Calculated properties

Task: estimate the harmonic transition-state theory on rev-vdW-DF2 result for the dissociation of adsorbed CH3CH(CH3)OH to adsorbed CH3CH(CH2)OH and H on Mo(110) with 2.3 preadsorbed acetylacetonate ligands per nm² (1.75 nm² cell, acac: acetylacetonate) (remark: this method missed its lab check on clean surfaces' barriers; the layer has a lower arrangement that the search missed; may be too fast, as any rise to the separated fragments isn't counted).
Answer: log10(k1/s⁻¹), forward step, T = 200 °C 5.3, log10(k1/s⁻¹), forward step, T = 300 °C 6.6 and log10(k1/s⁻¹), forward step, T = 400 °C 7.5

Q: What does harmonic transition-state theory on rev-vdW-DF2 give for Hf(N(CH3)2)3(NH3)* ⟶ Hf(N(CH3)2)3* + NH3* at the Hf/N-terminated HfN(100) surface (remark: this method missed its lab check on barriers; the barrier may be too low, as DFT didn't follow the whole path)?
A: The log10(k1/s⁻¹), forward step, T = 200 °C is 3.1, the log10(k1/s⁻¹), forward step, T = 300 °C is 4.8, the log10(k1/s⁻¹), forward step, T = 400 °C is 6.0 and the log10 of the reverse rate constant in s⁻¹ at 300 °C, per site at unit coverages is -1.3.

Task: estimate the harmonic transition-state theory on rev-vdW-DF2 result for the reaction H2* + Br* → HBr* + H* on Al-terminated D023-ZrAl3(110) (remark: this method missed its lab check on barriers; the saddle has no imaginary mode on a rigid slab).
Answer: log10 of the forward rate constant in s⁻¹ at 200 °C, per site at unit coverages -5.7, log10 of the forward rate constant in s⁻¹ at 300 °C, per site at unit coverages -3.1, log10 of the forward rate constant in s⁻¹ at 400 °C, per site at unit coverages -1.2 and log10 of the reverse rate constant in s⁻¹ at 300 °C, per site at unit coverages 11.3

Q: What does harmonic transition-state theory on RPBE//rev-vdW-DF2 give for the reaction NiCp(NO)* + O* → Ni(NO)* + cyclo[CH(O)CHCHCHCH]* on Ni(111) (remark: the barrier may be too low, as DFT didn't follow the whole path; only an estimate, as no saddle converged)?
A: The log10 of the forward rate constant in s⁻¹ at 200 °C, per site at unit coverages is -16.1, the log10 of the forward rate constant in s⁻¹ at 300 °C, per site at unit coverages is -11.0 and the log10 of the forward rate constant in s⁻¹ at 400 °C, per site at unit coverages is -7.4.

Q: What does harmonic transition-state theory on optB88-vdW//rev-vdW-DF2 give for the reaction CH3CH2CH2CH3* → CH3CH2CH2CH2* + H* on Co/Si-terminated CoSi2(110) (remark: the same calculation in rev-vdW-DF2 missed its lab check on barriers)?
A: The log10(k1/s⁻¹), forward step, T = 200 °C is 1.7, the log10(k1/s⁻¹), forward step, T = 300 °C is 3.5, the log10(k1/s⁻¹), forward step, T = 400 °C is 4.8, the log10 of the reverse rate constant in s⁻¹ at 300 °C, per site at unit coverages is 4.7 and the base-10 logarithm of the reactive sticking coefficient at 300 °C is -7.7.

Task: estimate the harmonic transition-state theory on RPBE//rev-vdW-DF2 result for the reaction Ni(CH3N(CH3)CH2C(CH3)O)(dmap)* → Ni(dmap)* + CH3N(CH3)CH2C(CH3)O* on Ni-terminated δ-Ni2Si(100) (axes b < a < c) (dmap: 1-dimethylamino-2-propoxide).
Answer: log10(k1/s⁻¹), forward step, T = 200 °C 12.2, log10(k1/s⁻¹), forward step, T = 300 °C 12.4, log10(k1/s⁻¹), forward step, T = 400 °C 12.6 and log10 of the reverse rate constant in s⁻¹ at 300 °C, per site at unit coverages 2.0

Q: What does harmonic transition-state theory on optB88-vdW//rev-vdW-DF2 give for adsorbed CF2CCHC(CF2)O → adsorbed CFCCHC(CF2)O + adsorbed F on θ-CuAl2(101) with Al/Cu termination (remark: the same calculation in rev-vdW-DF2 missed its lab check on barriers)?
A: The log10(k1/s⁻¹), forward step, T = 200 °C is 8.2, the log10(k1/s⁻¹), forward step, T = 300 °C is 8.9 and the log10(k1/s⁻¹), forward step, T = 400 °C is 9.3.

Task: estimate the harmonic transition-state theory on RPBE//rev-vdW-DF2 result for the reaction CH3Cl* → CH3* + Cl* on Al/Cu-terminated η2-CuAl(001) (axes b < c < a).
Answer: log10(k1/s⁻¹), forward step, T = 200 °C 7.1, log10(k1/s⁻¹), forward step, T = 300 °C 8.1, log10(k1/s⁻¹), forward step, T = 400 °C 8.8, log10 of the reverse rate constant in s⁻¹ at 300 °C, per site at unit coverages -11.5 and base-10 logarithm of the reactive sticking coefficient at 300 °C -7.2

Q: What does harmonic transition-state theory on rev-vdW-DF2 give for HCOOH* dissociation to CHOH* and O* on the Rh(111) surface at a Cp precoverage of 1.9 nm⁻² (surface cell area 1.57 nm²) (remark: this method missed its lab check on clean surfaces' barriers; an adsorbed state may be short-lived)?
A: The log10(k1/s⁻¹), forward step, T = 200 °C is 2.8, the log10(k1/s⁻¹), forward step, T = 300 °C is 4.4 and the log10(k1/s⁻¹), forward step, T = 400 °C is 5.5.

Task: estimate the harmonic transition-state theory on RPBE//rev-vdW-DF2 result for the reaction Al(Me-amd)(C2H5)* → Al(Me-amd)* + C2H5* on Al-terminated NiAl(100) (Me-amd: N,N'-dimethylacetamidinate) (remark: the barrier may be too low, as DFT didn't follow the whole path).
Answer: log10(k1/s⁻¹), forward step, T = 200 °C -1.6, log10(k1/s⁻¹), forward step, T = 300 °C 0.8, log10(k1/s⁻¹), forward step, T = 400 °C 2.5 and log10 of the reverse rate constant in s⁻¹ at 300 °C, per site at unit coverages 2.1

Task: estimate the harmonic transition-state theory on r²SCAN+rVV10//rev-vdW-DF2 result for the reaction cyclo[CH2CH2CH2CHCHCH]* → chd* + H* on Si-terminated hexagonal MoSi2(10-11) (chd: 1,3-cyclohexadiene) (remark: the same calculation in rev-vdW-DF2 missed its lab check on barriers).
Answer: log10(k1/s⁻¹), forward step, T = 200 °C 4.2, log10(k1/s⁻¹), forward step, T = 300 °C 5.6, log10(k1/s⁻¹), forward step, T = 400 °C 6.5 and log10 of the reverse rate constant in s⁻¹ at 300 °C, per site at unit coverages 2.6

Q: What does harmonic transition-state theory on RPBE//rev-vdW-DF2 give for O2* → 2 O* over MeCp-covered Ir(211) at a MeCp density of 1.6 nm⁻² (surface cell area 1.82 nm²) (remark: an adsorbed state may be short-lived; no saddle was found on the path)?
A: The log10(k1/s⁻¹), forward step, T = 200 °C is 12.9, the log10(k1/s⁻¹), forward step, T = 300 °C is 13.0 and the log10(k1/s⁻¹), forward step, T = 400 °C is 13.0.